First-principles data

According to r²SCAN, ZnBeGe2N4 (I-4) has a hydrogenic donor ionization energy E_D of 41.9 meV, a donor Bohr radius of 17.7 Å and a static relative permittivity ε_r screening a point charge of 9.7. According to r²SCAN, monoclinic ordered Sc₀.₁₂₅Al₀.₈₇₅N (Cm) has a hydrogenic donor ionization energy E_D of 61.2 meV, a donor Bohr radius of 13.1 Å and a static relative permittivity ε_r screening a point charge of 8.9.